First-principles data

- Co5Pt (space group P2/m): GGA-PBEsol atomic volume 11.3 Å³/atom
- NaLiGeTeO$_6$ (space group R3), vanadium at the germanium position, substitution level 1/4: GGA-PBEsol net spin magnetization integrated over the cell 0.999 Bohr magnetons, largest single-site spin moment (m$_{max}$) 0.841 Bohr magnetons
- W$_5$Mo(010) (space group Cmmm), 4.5 Å thick film: DFT-LDA (remark: doubtful) density of states N(E) averaged over approximately E$_F$ ± 0.2 eV 1.026 states/eV per atom
- W4SSe7 (space group Pm), P substituting for Se (site 2 of 7), 1 in 14: optB88-vdW (remark: doubtful: it includes the strain energy of another functional's geometry) substitution energy E$_{sub}$ 1.01 eV
- SiGe (space group C2/c), (001) surface, 7.2 Å film, hydrogen-capped: r2SCAN meta-GGA ionization potential (IP) 4.68 eV
- HfTa2NbC4 (space group C2/m), (010) surface, 6.3 Å film: r2SCAN meta-GGA density of states N(E) averaged over approximately E$_F$ ± 0.2 eV 0.412 states/eV per atom
- RuRh$_3$ (space group Pm$\bar{3}$m): PBEsol+D3(BJ)-ATM E$_f$ 0.04 eV atom⁻¹
- CdHgZnTe3 (space group Imm2), (100) surface, 4.5 Å film: GGA-PBEsol ionization potential (IP) 5.15 eV
- In3AlN4 (space group Cm), Si substituting for N (site 3 of 4), 1 in 16: r2SCAN meta-GGA calculated gap between the highest occupied and lowest unoccupied levels 0.000 eV
- Li$_2$TaNbO$_6$ (space group R3), point defect $\mathrm{Pd_{Li}}$ (site 1 of 2), substitution level 1/8: GGA-PBE net spin magnetization integrated over the cell 1 Bohr magnetons, largest single-site spin moment (m$_{max}$) 0.739 Bohr magnetons
- Cu$_2$WS$_2$Se$_2$ (space group Fmm2), freestanding sheet, number of layers: 1: PBE+D3(BJ) E$_f$ -0.23 eV atom⁻¹
- HfTiO$_4$ (hafnium titanate) (space group Pmc2$_1$), neutral point defect $\mathrm{Ti_{Hf}}$, 24-atom supercell: HSE06 hybrid DFT calculated widest band gap in the vicinity of the Fermi level 4.254 eV, calculated gap between the highest occupied and lowest unoccupied levels 4.254 eV [experimental value: HfTiO4 (orthorhombic, Pbcn): optical gap 3.42 eV (nanostructure, nanocrystalline sputtered film, allowed indirect transition, optical transmission)]